Cr2C (Pbcn), (023) surface, ending in Cr2C over Cr2C; DFT-r2SCAN; shift of the outer Cr atoms toward the vacuum, relative to the slab midplane: -0.04 angstrom
Ba2CaTe3 (P-3m1), La on Ca's site, in the growth that favours it most; r²SCAN+rVV10 with HSE06 band edges; formation energy in the +1 charge state with the Fermi level at the valence band maximum: -1.86 eV; formation energy in the -2 charge state with the Fermi level at the valence band maximum: 5.02 eV; formation energy in the -3 charge state with the Fermi level at the valence band maximum: 7.38 eV
marcasite-type NiSe2 (Pnnm), (110) surface, ending in Se over Se and 2 Ni; DFT-r2SCAN; shift of the outer Se atoms toward the vacuum, relative to the slab midplane: -0.22 angstrom
In2Ti2O7 (No. 12), N replacing O, atomic position 4i: 0.43, 0, 0.73; r²SCAN with HSE06 band edges; acceptor ionization energy (0/-): 2.09 eV; trap depth E_c − E_t (0/-): 2.77 eV
BiCuOTe (P4/nmm), (102) surface, ending in CuO over Te; DFT-r2SCAN; surface energy: 0.33 J/m^2
Ti2ZnN MAX phase(10-10) surface, terminated by a half layer of N, with Ti2Zn beneath; DFT-r2SCAN; scalar surface stress ½ Tr f (positive if tensile): -0.8 N/m
Li2SrGeS4 (I-42m), Co on Li's site; r²SCAN with HSE06 band edges; unpaired electron count at charge +2: 2; unpaired electron count at charge +1: 3; unpaired electron count at charge 0: 2
magnesium pyroborate (No. 2), Cl replacing O, atomic position 2i: 0.27, 0.72, 0.51; DFT-HSE06; trap level E_t − E_v (+/-): 4.67 eV; trap depth E_c − E_t (+/-): 2.50 eV
AgSnVO5(100) surface (No. 15), O-terminated, with O and AgSnVO beneath, from the bulk band edges; DFT-r2SCAN; E_vac − E_CBM: 4.92 eV
Al2CS (No. 122), Si replacing Al; r²SCAN with HSE06 band edges; trap level E_t − E_v (+/0): 2.48 eV; donor ionization energy (+/0): 0.05 eV
beta-Ga2O3 (C2/m), Be on Ga's site next to N on O's site; PBE0; trap level E_t − E_v (-/2-): 3.72 eV
half-Heusler ErPtBi(111) surface, Er-terminated, with Pt beneath; DFT-r2SCAN; vacuum work function: 3.14 eV
defect chalcopyrite zinc gallium telluride(001) surface, terminated by a half layer of Ga, with 2 Te beneath, from the bulk band edges; DFT-HSE06; ionisation energy: 5.28 eV
1T-ZrSe2 (P-3m1), self-trapped hole; r²SCAN+rVV10 (remark: no self-trapped carrier was found); self-trapping energy E_ST: 0.00 eV
GeSi2S6(11-1) surface (No. 15), S-terminated, with S and SiS beneath, from the bulk band edges; DFT-HSE06; E_vac − E_CBM: 3.96 eV
MnSb2O4 (No. 135); r²SCAN+U; Sb–O nearest-neighbor distance: 1.94 angstrom; Mn–O nearest-neighbor distance: 2.15 angstrom